First-principles data

r2SCAN on r2SCAN+rVV10 geometries run on bare Au(111) slab, surface Au atom (bonded to 9 Au, and to Mo of the adsorbate; 0.1 Å above the adsorbate-free surface's top heavy atom) beside the adsorbed product of the step MoO2Cl2 → MoO2Cl* + Cl*, coverage 0.86 per nm² (remark: the real surface's full reconstruction is left out; the product may have lower forms) finished: Q_Bader of Au (ground state) = -0.18 e, Bader charge on Au in the core-hole state, including the charge of the hole = 0.12 e
r²SCAN run on an extra O atom in amorphous Ni55W45, in one cell, at the highest saddle of the easiest endless path, with nearby atoms W 1.99, W 2.00, W 2.03, Ni 2.28, W 2.39 Å away (remark: a learned potential made the glass) finished: O Bader charge = -1.21 e, rough estimate of the partial volume of oxygen = 7.7 Å^3, maximum host-atom displacement d_max (found for nickel) = 0.87 angstrom
r²SCAN run on ZrC [Fm-3m], in shear on (110) along [1-10], other stresses relaxed finished: E_strain at shear strain γ = 1.4% = 1.4 meV atom⁻¹, E_strain at shear strain γ = 3.5% = 9.0 meV atom⁻¹, E_strain at shear strain γ = 7% = 35.4 meV atom⁻¹, E_strain at shear strain γ = 10.5% = 77.9 meV atom⁻¹
rev-vdW-DF2//r2SCAN+rVV10 run on otherwise bare GaN(10-10) surface with one Mg in the nearest same-type top site not bonded to the site, reaction H* + H* → H2(g) (recombinative desorption) at two bonded surface atoms (Ga-H and N-H), 1.32 nm² cell (remark: r2SCAN+rVV10 missed its lab check on barriers) finished: activation barrier = 2.27 eV, reverse activation energy from the adsorbed products = 0.75 eV
B3LYP-D4/C-PCM with 12 explicit outer waters run on [Hf(C2H3O2)2(OH)3(H2O)]- in aqueous media, pentagonal bipyramidal, singlet, ligand bound by 3 carboxyl O; ligand, in any protonation state: acetate finished: average bond distance between Hf and the carboxyl O of the ligand = 2.276 angstrom, Hf–O(H) bond length (avg.) = 2.062 angstrom, ⟨r(Hf–OH2)⟩ = 2.322 angstrom, number of solute–H···OH₂ hydrogen bonds to the outer waters = 3, number of H-bonds accepted from outer-shell waters = 8
r2SCAN+rVV10 run on Si(100)-(2×1), with one H on each dimer atom, reaction Si-H* + Y(MeCp)3 → Si-Y(MeCp)2* + MeCpH (ligand exchange on a hydrogen-ended surface), 1.18 nm² cell finished: saddle-point distance R(H···C) of the bond formed in the reaction = 1.28 angstrom, saddle-point distance R(Y···Si) of the bond formed in the reaction = 3.45 angstrom, saddle-point distance R(Si···H) of the bond broken in the reaction = 2.05 angstrom, Y-C distance at the transition state (a bond that the reaction breaks, shortest of 5) = 2.76 Å, Y-C distance at the transition state (a bond that the reaction breaks, longest of 5) = 2.98 Å
HSE06 on r2SCAN geometries run on a-InGaZnO (In:Ga:Zn = 1:2:1), Ga atom (bonded to 5 O; 2.92 Å from the defect) at interstitial H (charge +1; as a hydroxyl; nearest metals Ga at 2.3 Å, In at 2.6 Å, Ga at 2.8 Å, Ga at 2.8 Å and Ga at 2.9 Å) (remark: such values missed their lab check; a learned potential made the glass) finished: quadrupole interaction constant C_Q of the ⁷¹Ga nucleus = -16.0 MHz
r2SCAN+rVV10//rev-vdW-DF2 run on reaction H2* + I* → HI* + H* on Al-terminated Al3Ti(110) precovered with 6.4 I per nm², 1.4 nm² cell (remark: the same calculation in rev-vdW-DF2 missed its lab check on clean surfaces' barriers; the layer has a lower arrangement that the search missed; the surface itself rearranges; the clean surface was searched harder than the layer; a reactant or product has no intact minimum) finished: ΔEa,app (covered − clean), with gas-phase reference states = 0.54 eV
r²SCAN run on Cu (copper) [Fm-3m], pair of substitutional iridium (replacing copper) and interstitial oxygen atoms, 108-site supercell, 3.16 Å apart, sharing 3 host neighbours, O beside 6 Cu finished: relaxation volume difference ΔΩ_rel (pair minus sum of isolated defects) = -0.7 Å^3, largest shift in position of any host atom = 0.19 angstrom, Bader charge on Ir = -0.68 e, minimum Ir-Cu distance = 2.54 angstrom, displacement of Ir from the ideal lattice site = 0.04 angstrom, Bader charge on O = -1.13 e
r2SCAN+rVV10 run on reconstructed clean β-Si3N4(0001) surface after adsorption of 6.0 HF molecules per nm², 1.50 nm² cell (remark: a rebuilt layer, which a real surface needn't reach; from a provisional projection) finished: average H–N ICOHP of added H bonded to 1 N = -8.68 eV, mean ICOBI per H–N bond, added H with 1 N neighbours = 0.84
HSE06 on r2SCAN+rVV10 geometries run on antipolar orthorhombic (Pbca) HfO2 with La on 12.5% of the cation sites and compensating vacancies on 3.12% of the O sites, clamped to the polar phase's (001) plane at 0% biaxial strain, in its own lowest orientation, one quasi-random Hf28La4O62 cell (remark: not checked against measurements) finished: computed band gap (counting any defect levels) = 5.44 eV
DD-RSH-CAM run on Ga7AlAs8 [F-43m], Ge on As's site, an ordered alloy, on the 16e site with 4 Ga neighbours at a mean 2.46 Å finished: r_min(Ge–Ga), charge state q = 0 = 2.42 angstrom, off-center displacement of Ge (charge state 0) = 0.03 angstrom
LDA run on perovskite phase of KNbO3, (111) film at +2% biaxial strain, space group Cm, pseudocubic axes a ≤ b ≤ c (remark: the same calculation in PBEsol on the r2SCAN+rVV10 structure missed its lab check) finished: high-frequency dielectric constant along a = 5.56, ion-clamped dielectric constant along b = 5.63, optical dielectric constant along the c axis = 5.63
r²SCAN run on amorphous In-Ga-Zn oxide (In:Ga:Zn = 2:3:1), In atom (bonded to 6 O; 3.88 Å from the defect) at an O vacancy (charge +2; the missing O was bonded to 2 In, 1 Ga and 1 Zn; nearest metals In at 2.3 Å, Zn at 2.3 Å, In at 2.9 Å, Ga at 2.9 Å and Ga at 3.4 Å) (remark: not checked against measurements; a learned potential made the glass; without the cell's charged background, about 0.2 eV higher per unit of positive charge; with the core hole its sign may differ) finished: initial-state indium 1s core-electron binding energy minus its mean value in the film without defects = 0.13 eV, In 1s BE shift (initial state only, same atom, defective minus pristine) = 0.05 eV
ωB97M-V/C-PCM//B3LYP-D4 run on Si(GeH3)3–GeH3 + H3O⁺(aq) (Si–Ge acid hydrolysis, SiGe cluster model), 3 further explicit waters, etchant at 1 mol/L, direct path with no adduct (remark: this method missed its lab check; probably too high, as the hydronium must stay beside the bond) finished: reactant-complex free energy at 25 °C, referenced to the free reactants = 53.9 kJ mol⁻¹, ΔG(25 °C) for separated reactants → TS (Si–Ge cleavage with Si–O formation and 2 H transfers) = 214.0 kJ mol⁻¹, Gibbs free energy of the product complex relative to the separated reactants at 25 °C = 27.7 kJ mol⁻¹
rev-vdW-DF2 run on Ru(0001), with a quarter layer of O in hcp hollows (2×2), band of the antisymmetric C-H stretch of CH3 bonded to Pt (4 modes per cell) at the reacting site after the step Pt(MeCp)Me3 → Pt(MeCp)Me2* + Me*, 1.0 nm² cell (remark: not checked against measurements; the product may have lower forms) finished: absolute IR intensity A per cell (E-field perpendicular to the surface) = 8.8 km/mol
B3LYP-D4/C-PCM run on Si–Si bond oxidation by ClO⁻ in water at a SiH(OH)-Si edge site of the H-capped Si10 cage cluster modeling Si(100), 3 further explicit waters, etchant at 1 mol/L, multistep oxidation (remark: this method missed its lab check; only the oxidant's O transfer was searched, and its Cl transfer may be much faster) finished: free-energy increase ΔG at 25 °C between the two states identified by ωB97M-V as setting the barrier = 50.2 kJ mol⁻¹
r2SCAN+rVV10 run on MoCl5 adsorbed on bare Ti-terminated TiN(111), coverage 1.08 per nm², intact (remark: this method missed its lab check; may include a change of the slab's magnetic state; the slab's magnetism is unchecked; the slab's magnetism is probably much exaggerated; at best metastable, as a reacted form is lower in r2SCAN+rVV10) finished: adsorption energy (negative if bound) = -9.15 eV
optB88-vdW//rev-vdW-DF2 run on adsorbed SiHCl3 on NiSi(111) (mixed Ni/Si termination, Ni precoverage 7.8 nm⁻²), 1.16 nm² cell (remark: the same calculation in rev-vdW-DF2 missed its lab check on clean surfaces; an adsorbed state may be short-lived; it may split as it lands) finished: adsorption energy E_ads (negative = bound) = -1.57 eV
LDA run on calcium- and germanium-codoped wurtzite GaN, with 12.5% and 12.5% of cation sites occupied, respectively, stress-free, one quasi-random Ga36Ca6Ge6N48 cell, single domain (remark: not checked against measurements) finished: e33 = 0.93 C m⁻², e31 = -0.43 C m⁻², e15 = -0.34 C m⁻², e31,f = -0.74 C m⁻²
r²SCAN run on θ-Al2O3 [C2/m], interstitial Co, in the lowest form on its migration path (remark: a rival form or path lies close; the supercell may bias an open shell's anisotropy; not checked against measurements) finished: lowest principal elastic dipole moment at charge 0 (positive sign: defect expands the lattice) = 6.5 eV, intermediate eigenvalue of the elastic dipole tensor in charge state 0 (positive for lattice expansion) = 18.3 eV, elastic dipole tensor, max. principal value (q = 0, > 0 for expansion) = 21.2 eV
ωB97X-D3(BJ) run on ligand redistribution WH2F4(g) + BH3(g) → WH3F3(g) + BH2F(g) finished: entropy change of the reaction at 298 K and 1 bar = 28.4 J/(mol K), reaction zero-point energy change ΔE_ZPE = 1.0 kJ mol⁻¹
r2SCAN+rVV10//rev-vdW-DF2 run on the reaction NH3* → NH2* + H* on Si-terminated NbSi2(10-12) precovered with 5.9 N per nm², 1.53 nm² cell (remark: the same calculation in rev-vdW-DF2 missed its lab check on clean surfaces' barriers; the layer has a lower arrangement that the search missed; the surface itself rearranges; counts from the reactant's rearranged layer; the top may be too high, as its layer is in a higher form than the reactant's; any barrier to entering the layer is left out) finished: transition-state level on the energy profile, with the gas-phase reactant as zero = -0.18 eV
rev-vdW-DF2 run on step Ni(CH2CHCH2)2* + H* → Ni(CH2CHCH2)* + CH3CHCH2* on Si-terminated NiSi2(111) at a pre-existing H coverage of 7.8 per nm², 1.15 nm² cell (remark: this method missed its lab check on clean surfaces' barriers; the layer rearranges into a higher form than its reference, and a lower one may exist; the barrier may be too low, as DFT didn't follow the whole path; DFT didn't follow the whole path) finished: activation energy Ea (reference: reactants adsorbed separately) = 0.38 eV